Computed values

trigonal NiCu5 intermetallic (P-3m1, No. 164), (11-20) face, 3.8 Å film
functional: WC
remark: doubtful
mean density of states in a window of roughly ±0.2 eV centred on E_F: 0.540 states/eV per atom

cubic ScIrCoIn intermetallic (F-43m, No. 216), (110) face, 4.4 Å film
functional: r2SCAN+rVV10
remark: doubtful
mean density of states in a window of roughly ±0.2 eV centred on E_F: 0.580 states/eV per atom

tetragonal Y3Ru2Ni intermetallic (P4/mmm, No. 123), (101) face, 9.6 Å film
functional: vdW-DF2
mean density of states in a window of roughly ±0.2 eV centred on E_F: 0.661 states/eV per atom

ScAs, (001) film, about 14 Å thick
functional: LDA
mean density of states in a window of roughly ±0.2 eV centred on E_F: 0.141 states/eV per atom